r²SCAN gives H at an interstitial site in amorphous InGaZnO₄ formed by cooling at 3 K/ps (q = 0, d(H–Zn) = 1.74 Å, d(H–In) = 2.45 Å, d_min(H···O) = 2.28 Å) (remark: a learned potential made the glass) a net charge on H by Bader partitioning of -0.16 e.
r²SCAN predicts that V_OH defect (one H inside an O vacancy) in a-In-Ga-Zn-O with In:Ga:Zn = 10:1:1 (H bound to a pair of In atoms at distances of 1.98 and 2.00 Å, q = 0, no O closer to H than the one at 2.58 Å) (remark: a learned potential made the glass) has a net charge on H by Bader partitioning of -0.41 e.
r²SCAN predicts that diffusion of interstitial hydrogen in RuO₂ [P4₂/mnm] (highest saddle point along the three-dimensional migration path, H with 1 O in its first coordination shell) (remark: run without spin, though r2SCAN would give the crystal moments) has a QTAIM atomic charge q(H) of 0.57 e and a H Bader volume of 1.3 Å^3.
r²SCAN gives H at an interstitial site in amorphous In-Zn oxide (In:Zn = 5:1 at. ratio) (q = 0, d(H–Zn) = 1.75 Å, d(H–In) = 2.10 Å, d_min(H···O) = 2.29 Å) (remark: a learned potential made the glass) a net charge on H by Bader partitioning of -0.28 e.
r²SCAN gives interstitial H in amorphous Ga-Zn oxide (Ga:Zn = 1:5) (charge 0, with H bonded to Zn at 1.73 Å, Zn at 1.79 Å, and 2.27 Å from the nearest O) (remark: a learned potential made the glass) a net charge on H by Bader partitioning of -0.24 e.
r²SCAN predicts that an O vacancy holding one H in amorphous In-Ga oxide (In:Ga = 1:1) (charge 0, with H bonded to Ga at 1.63 Å, In at 2.14 Å, In at 2.43 Å, and 2.57 Å from the nearest O) (remark: a learned potential made the glass) has a net charge on H by Bader partitioning of -0.44 e.
r²SCAN predicts that the V_O+H complex in a-InZnO with In:Zn = 1:1 (H bound to a pair of Zn atoms at distances of 1.61 and 1.66 Å, q = 0, no O closer to H than the one at 2.77 Å) (remark: a learned potential made the glass) has a net charge on H by Bader partitioning of -0.37 e.
r²SCAN predicts that a hydrogen interstitial (Hᵢ) in Mo₃Si [Pm3̄n] (alternative low-energy configuration, H coordinated to 1 Si and 3 Mo, 1.63 Å from the closest Si site of the defect-free lattice) has a QTAIM atomic charge q(H) of -0.59 e and a H Bader volume of 3.6 Å^3.
r²SCAN gives cleavage fracture along a (111) sheet of H_i defects in Al [Fm3̄m] (H sheet density 14.52 nm⁻² (1 per primitive in-plane cell), no net charge, cleaved between atomic layers 2.30 Å apart, then relaxed with H on the surface) a QTAIM atomic charge q(H) of -0.94 e, a shortest H-Al interatomic distance of 1.918 Å and a height h_H above the highest host surface atom of 1.01 Å.
r²SCAN gives H_i in a-In-Ga-Zn-O (In:Ga:Zn = 1:1:2) (H bound to a pair of Zn atoms at distances of 1.67 and 1.71 Å, q = 0, no O closer to H than the one at 2.35 Å) (remark: a learned potential made the glass) a net charge on H by Bader partitioning of -0.24 e.
r²SCAN gives cleavage through a sheet of interstitial H in the (111) plane of Si [Fd-3m] (7.8 H per nm² or 1 per primitive cell of the plane, neutral cell, cut between atomic planes 2.36 Å apart, with H in the crystal before cleaving) (remark: the guests' form in the crystal is probably only metastable) a QTAIM atomic charge q(H) of -0.51 e, a shortest H-Si interatomic distance of 1.739 Å and an out-of-plane expansion at the sheet of 0.95 Å.
r²SCAN predicts that the V_O+H complex in a-GaZnO with Ga:Zn = 5:1 (0 charge state, H coordinated by three Ga (1.75, 2.03, 2.19 Å) and 2.33 Å from the closest O) (remark: a learned potential made the glass) has a net charge on H by Bader partitioning of -0.44 e.
r²SCAN predicts that H bound to the W vacancy in W₂C [P3̄1m] (3 W and 1 C around the hydrogen atom) has a QTAIM atomic charge q(H) of -0.37 e and a H Bader volume of 5.0 Å^3.
r²SCAN predicts that interstitial H in Ag [Fm-3m] (most stable site, H next to 6 Ag) has a QTAIM atomic charge q(H) of -0.20 e and a H Bader volume of 3.7 Å^3.
r²SCAN predicts that H at an interstitial site in amorphous In-Zn oxide (In:Zn = 1:3 at. ratio) (H bound to a pair of Zn atoms at distances of 1.76 and 1.80 Å, q = 0, no O closer to H than the one at 2.29 Å) (remark: a learned potential made the glass) has a net charge on H by Bader partitioning of -0.21 e.
r²SCAN gives an O vacancy holding one H in amorphous In-Ga-Zn oxide (In:Ga:Zn = 5:1:6) (charge 0, with H bonded to Ga at 1.62 Å, In at 2.13 Å, and 2.74 Å from the nearest O) (remark: a learned potential made the glass) a net charge on H by Bader partitioning of -0.43 e.